- GaN (10-10) slab with every top Ga bonded to one OH and every top N to one H, after swapping 2.0 OH/nm² for Cl, reaction OH(surface) + HCl(g) → Cl(surface) + H2O(g), 0.99 nm² supercell: r2SCAN+rVV10 (remark: not checked against measurements) mean reaction energy between zero coverage and this coverage -0.55 eV, mean differential reaction energy over the coverage step from 1.0 per nm² to this coverage -0.53 eV